{"formula": "Ru(0001)-(2×2) with 0.25 ML of O in hcp sites", "case": "Br atom (bonded to Ti, and to 2 Ru of the surface; Br-Ti 2.61 Å, Br-surface Ru 2.60 to 2.75 Å) of intact adsorbed TiBr4, coverage 0.99 per nm²", "xc": "r2SCAN ΔSCF on r2SCAN+rVV10 geometries", "remark": "its lab check passed, but had no case like this; partly dissociated, with a bond stretched by over 18%; at best metastable, as a reacted form is lower; a bond of the surface opens", "Br 3d5/2 BE (vs. E_F, one-point calibration to experiment) [eV]": 69.40}
{"formula": "HfO2/SiO2 on strained Si0.75Ge0.25(001) lattice-matched in plane to Si", "case": "added Br atom (bonded to 1 Si at 2.23 Å; 1.5 Å into the amorphous SiO2 from the Si0.75Ge0.25/SiO2 interface at the channel's lower face) at a Si dangling bond (backed by two Ge and one O) with added Br (charge 0; 0.6 Å into the amorphous SiO2 from the Si0.75Ge0.25/SiO2 interface at the channel's lower face) in a stack", "xc": "r2SCAN ΔSCF on HSE06 geometries", "remark": "atoms' shifts narrowly missed their lab check; one small model of the interface; the alloy is an ordered stand-in", "bromine 3d5/2 core-electron binding energy (ref. Si0.75Ge0.25 VBM, single-line experimental calibration) [eV]": 69.43}